Simulation summary

Compound & Space group & System & Functional & Remark & Change in the ideal tensile strength from the pure host's [%] \\
\hline
Cu & Fm-3m & ordered alloy with Pt on 1 of 16 Cu sites, neutral Cu15Pt cell of symmetry Im-3m, in tension along [110], other stresses relaxed & r2SCAN meta-GGA & not checked against measurements; earlier instabilities weren't tested; too small to tell from the k-mesh's error & 1.4 \\